Simulation summary

formula, symmetry, functional, result
In3SbS6, P21/m, r2SCAN+rVV10 shifted to the HSE06 gap, refractive index at 589 nm (at 33° from c) 3.17; refractive index at 589 nm (at 57° from a) 3.31; refractive index at 589 nm (along b) 3.48
Li2ZrP2O8, P-3, r2SCAN shifted to the HSE06 gap, refractive index at 589 nm (across c) 1.69; refractive index at 589 nm (along c) 1.71
CuScAs2O7, C2, r2SCAN shifted to the HSE06 gap, refractive index at 589 nm (at 28° from a) 1.86; refractive index at 589 nm (along b) 2.02; refractive index at 589 nm (at 42° from c) 2.08
CmOAt, P4/nmm, r2SCAN+rVV10 shifted to the HSE06 gap, refractive index at 589 nm (across c) 2.51; refractive index at 589 nm (along c) 2.35
V7O13, P1, r2SCAN+U shifted to the HSE06 gap, refractive index at 589 nm (at 52° from c) 3.10; refractive index at 589 nm (at 29° from a) 2.86; refractive index at 589 nm (at 41° from c) 3.17
YTmRb2Se4, P2/m, r2SCAN+rVV10 shifted to the HSE06 gap, refractive index at 589 nm (perpendicular to the ab plane) 2.30; refractive index at 589 nm (along b) 2.44; refractive index at 589 nm (along a) 2.44
PuYO4, P4/mmm, r2SCAN shifted to the HSE06 gap, refractive index at 589 nm (across c) 3.40; refractive index at 589 nm (along c) 2.66
BiTl5S4, C2/m, r2SCAN shifted to the HSE06 gap with spin–orbit coupling, refractive index at 589 nm (nearly perpendicular to the bc plane) 4.24; refractive index at 589 nm (along b) 4.57; refractive index at 589 nm (at 7° from c) 4.62
PbK2F6, P-3m1, r2SCAN shifted to the HSE06 gap, refractive index at 589 nm (across c) 1.54; refractive index at 589 nm (along c) 1.50
C2H7IN6, Pna2_1, r2SCAN+rVV10 shifted to the HSE06 gap, refractive index at 589 nm (along a) 1.80; refractive index at 589 nm (along b) 1.74; refractive index at 589 nm (along c) 1.71
KBiGeS4, P21/c, r2SCAN+rVV10 shifted to the HSE06 gap, refractive index at 589 nm (nearly perpendicular to the ab plane) 2.59; refractive index at 589 nm (along b) 2.75; refractive index at 589 nm (at 8° from a) 2.80
UY2Rb3S6, C2/m, r2SCAN+rVV10 shifted to the HSE06 gap, refractive index at 589 nm (along b) 1.96; refractive index at 589 nm (along a) 1.97; refractive index at 589 nm (perpendicular to the ab plane) 2.09